Simulation summary

According to HSE06 on r2SCAN geometries, an O atom (bonded to 3 Ga; 3.36 Å from the defect) at an O vacancy (charge +2; the missing O was bonded to 1 Ga and 3 Zn; nearest metals Zn at 2.5 Å, Zn at 2.7 Å, Zn at 2.8 Å, Zn at 2.9 Å and Ga at 3.0 Å) in a-GaZnO (Ga:Zn = 1:2) (remark: such values missed their lab check; a learned potential made the glass; includes a lasting rearrangement of the glass) has a quadrupole coupling C_Q of ¹⁷O of 6.35 MHz.
At the DFT-PBEsol level, diffusion of the interstitial H along the coincidence interface of Al3Sc(111) with Ru(0001) (domain matching at 3:13 surface unit cells, 16.1° twist, Ru carrying strains of 2.7% and 2.7%) (remark: the same calculation in r2SCAN missed its lab check; an idealized interface) shows a migration barrier (along [10-1]) of 0.43 eV, a migration barrier (along [-12-1]) of 0.43 eV, a migration barrier in the easiest direction minus the bulk's of 0.23 eV and a migration barrier in the easiest direction minus the bulk's, plus the segregation energy of -0.42 eV.
According to DFT-HSE06, an N vacancy plus O close to the interface between HfO<sub>2</sub> and the (0001) face of GaN (1.5 Å inside GaN from interface 1, HfO<sub>2</sub>/GaN on the (0001) Ga face) (remark: one site in one model) has a net spin moment (charge state +1) of 0.00 μB, a length of the O atom's shortest bond, to Ga (charge state +1) of 2.014 Å and an intrinsic atomic orbital (IAO) charge of the O atom (charge state +1) of -0.71 e.
According to DD-PBE0 on HSE06 geometries, Hf on In's site next to interstitial F in bixbyite In2O3 in Ia-3 (charge +1, spin 1/2, on the In site with 6 O at a mean 2.19 Å, about C1 symmetry, nucleus: In with 6 O at 2.09 to 2.23 Å, 2.13 Å from the atom with the most spin) (remark: a lower, rearranged state exists) has a quadrupole coupling eQVzz/h of ¹¹⁵In of 134 MHz and a net spin on the atom (in its Voronoi cell) of -0.005 electrons.
According to DFT-r2SCAN, Zr-site Cu in ZrSi<sub>2</sub> in #63 (remark: not checked against measurements) has a solution energy (against bulk Cu and bulk Zr) of 3.71 eV.
According to HISS, a vacancy of As next to interstitial H in zinc-blende GaAs in F-43m (net spin 0 μB at charge +2 and 1 μB at charge +1, in a metastable form at charge +1) (remark: one charge is never the lowest (negative U); such values missed their lab check) has an emission width at 0 K (electron capture at charge +2) of 0.09 eV and an emission width at 0 K (hole capture at charge +1) of 0.20 eV.
At the DFT-r2SCAN level, monoclinic (P21/c) Hf0.5Zr0.5O2 with Y on 3.12% of the cation sites and F on 1.56% of the anion sites (stress-free, one quasi-random Zr16Hf15YO63F cell) (remark: not checked against measurements) shows an energy relative to the polar Pca21 phase of -52.3 meV per formula unit.
At the PBEsol on rescaled r2SCAN geometries level, TaN in #225 (remark: not checked against measurements) shows a bulk ballistic conductance per area at 300 K (along [1-21]) of 1.68 ×10¹⁵ S/m².
According to r2SCAN on HSE06 geometries, Ga-site Li in monoclinic Ga<sub>2</sub>O<sub>3</sub> (charge 0, spin 1, on the Ga site with 4 O at a mean 1.84 Å, about C1 symmetry, nucleus: O with 3 Ga at 1.85 to 1.93 Å, 2.72 Å from the atom with the most spin) has a quadrupole coupling eQVzz/h of ¹⁷O of 5.65 MHz and a net spin on the atom (in its Voronoi cell) of 0.056 electrons.
According to HSE06 on r2SCAN+rVV10 geometries, a 5-layer stack of H-MoTe2 in AbA CaC BcB CaC AbA stacking (stacking sequence read from the bottom up, capital letters denote anions) (remark: not checked against measurements) has a theoretical band gap of 1.33 eV.
According to HSE06-D3(BJ) on r2SCAN+rVV10 geometries, one Si atom on free-standing monolayer h-BN with a 21.8° tilt grain boundary of pentagons and heptagons containing B–B bonds (relaxed defect has out-of-plane asymmetry, one face labeled upper, at the transition state for passing through it) (remark: bonds of the sheet break open; the gap may be that of the cell's other boundary) has a theoretical gap between the filled and empty levels at Γ (in a periodic sheet of 96 atoms) of 3.14 eV.
According to transition-state theory on RPBE with PBEsol's prefactor, a single tin adatom at a close-packed step of Ta(110) (remark: the same calculation in r2SCAN+rVV10 missed its lab check on barriers; the prefactor is assumed, and may be tenfold off) has a rate per path of descending the step by exchange (25 °C) of 4.6 s⁻¹, a rate per path of descending the step by exchange (100 °C) of 930 s⁻¹, a rate per path of descending the step by exchange (250 °C) of 390000 s⁻¹ and a rate per path of descending the step by exchange (400 °C) of 1.1e+07 s⁻¹.
At the PBEsol on HSE06 geometries level, Y-site Ca complexed with O-site N in cubic Y<sub>2</sub>O<sub>3</sub> in #206 (charge state +2, S = 1, Y site with 6 O neighbors at 2.28 Å on average, approximate C1 symmetry) (remark: such values missed their lab check; not corrected for spin contamination) shows a zero-field splitting D (spin-spin part only) of 30815 MHz and a size of the zero-field splitting E (spin-spin part only) of 232 MHz.
According to PBEsol on HSE06 geometries, an O vacancy (charge +1; spin moment 1 μB; 4.7 Å into the amorphous Si4O5N2 from the interface; nearest its centre are H at 0.8 Å, Si at 1.9 Å and N at 2.5 Å) in a stack of Si<sub>4</sub>O<sub>5</sub>N<sub>2</sub>/Si(001) (remark: atoms' shifts narrowly missed their lab check; one small model of the interface; atoms move off their sites; a bond of the stack has broken) has an initial-state O 1s binding-energy shift caused by the defect (one atom 3.1 Å from the defect's centre) of -0.16 eV, an initial-state O 1s binding-energy shift caused by the defect (one atom 3.2 Å from the defect's centre, the lower in value of 2 sorts there) of 0.20 eV, an initial-state O 1s binding-energy shift caused by the defect (one atom 3.2 Å from the defect's centre, the higher in value of 2 sorts there) of 0.99 eV, an initial-state Si 2p binding-energy shift caused by the defect (one atom 3.3 Å from the defect's centre) of 0.20 eV, an initial-state O 1s binding-energy shift caused by the defect (one atom 3.6 Å from the defect's centre) of 0.13 eV and an initial-state Si 2p binding-energy shift caused by the defect (one atom 3.7 Å from the defect's centre, the lower in value of 2 sorts there) of 0.13 eV.
According to rev-vdW-DF2, the reaction Ti(N(CH3)2)Cp(NH)* + H* → TiCp(NH)* + HN(CH3)2* on N/Ti-terminated TiN(100) (remark: this method puts whole depositions too far uphill) has a reaction energy (each species adsorbed separately) of 0.66 eV.
At the PBE0-D3(BJ)//ωB97X-D3(BJ) level, gaseous Fe(CO)4(NMe3) (name: tetracarbonyl(trimethylamine)iron) (remark: not checked against measurements; the double hybrid and the other functionals disagree) shows a vertical ionization energy of 7.32 eV, an adiabatic ionization energy of 6.56 eV and an adiabatic electron affinity (the anion is in loosely held pieces) of 1.36 eV.
At the PBEsol ΔSCF on r2SCAN+rVV10 geometries level, a C atom (in C6H18N3Sn; bonded to 3 H and N; one of 6 alike) of the adsorbed product of the step N-H* + Sn(NMe2)4 → N-Sn(NMe2)3* + HNMe2 on (101)-oriented α-cristobalite SiO<sub>2</sub> with 4.9 × 10¹⁴ surface NH<sub>2</sub> groups/cm² (adsorbate coverage of 0.61 per nm²) (remark: its lab check passed, but had no case like this; one of several forms of this termination; the surface is metastable, as it has a lower form; the product may have lower forms) shows a core-level C 1s binding energy (from the vacuum level of the adsorbate-free surface, calibrated to one measured line) of 290.12 eV.
At the DFT-PBEsol level, polar orthorhombic (Pca21) HfO2 with Ba on 6.25% of the cation sites and compensating vacancies on 3.12% of the O sites ((111) film at +2% biaxial strain, one quasi-random Hf30Ba2O62 cell, single domain, axis 1 the long one and 3 along the polarization as counted from fluorite) (remark: not checked against measurements; the polar phase is strongly distorted) shows an elastic constant C44 of 72 GPa, an elastic constant C55 of 21 GPa and an elastic constant C66 of 54 GPa.
At the PBE0-D4//rev-vdW-DF2 level, solid Hf(C15H39N4Si3)(NHtBu) (C15H39N4Si3 has SMILES C[Si](C)(C)[N-]CCN(CC[N-][Si](C)(C)C)CC[N-][Si](C)(C)C) (molecular crystal, space group Cc, 2 formula units per primitive cell, hypothetical packing copied from the Zr analogue, an ordered model of a disordered crystal) (remark: the same calculation in rev-vdW-DF2 missed its lab check on differences between like compounds) shows a static sublimation energy (no vibrations) of 116.1 kJ/mol, a sublimation enthalpy at 298 K of 113.6 kJ/mol and a D4 dispersion part of the static sublimation energy of 141.1 kJ/mol.
According to r2SCAN-D4//ωB97X-D3(BJ), the gas-phase formation of Ti(CH3S)I3 and HI from TiI4 and CH3SH by protonolysis (remark: the same calculation in ωB97M-V missed its lab check on transition metals' reaction enthalpies) has a reaction enthalpy at 298 K of 35.4 kJ/mol.
At the DFT-r2SCAN level, a Zn atom (neighbours O at 1.93, 1.95 and 1.99 Å; nearest metal Zn at 2.89 Å; 1.74 Å from the defect) at an O vacancy with one H 3.2 Å away (charge 0; as H on metal; the missing O was bonded to 2 Ga and 1 Zn; the metals nearest to the vacant site are Ga at 1.6 Å, Zn at 1.7 Å, Zn at 2.6 Å, Ga at 3.1 Å and Ga at 3.2 Å) in a-GaZnO (Ga:Zn = 1:1) (remark: not checked against measurements; a learned potential made the glass; the isotropic part lacks core polarization; this form is never the stable one in HSE06) shows an isotropic ⁶⁷Zn hyperfine coupling of 119 MHz, a principal ⁶⁷Zn hyperfine value (smallest in size) of 109 MHz, a principal ⁶⁷Zn hyperfine value (middle in size) of 112 MHz and a principal ⁶⁷Zn hyperfine value (largest in size) of 136 MHz.
At the HSE06 (relaxed in HSE06) level, V_O–2H complex in low-density a-InGaZnO<sub>4</sub> (4.75 g/cm³) (remark: a learned potential made the glass; not checked against measurements) shows a standard deviation over sites of the lowest single-hop barrier (charge 0, H moves among the metals) of 0.25 eV.
According to DFT-r2SCAN, BeSe in #216 (stretched along [110], otherwise unconstrained) has a shortest Be-Se distance (among the unstrained crystal's neighbours, at the highest stress) of 2.19 Å and a longest Be-Se distance (among the unstrained crystal's neighbours, at the highest stress) of 2.54 Å.
At the RPBE//rev-vdW-DF2 level, SiCl3CH3 adsorbed on Co(0001) (remark: the same calculation in rev-vdW-DF2 missed its lab check) shows an adsorption energy (negative if bound) of 0.39 eV and a formation energy (against CH4(g), SiH4(g), HCl(g) and H2(g)) of -1.57 eV.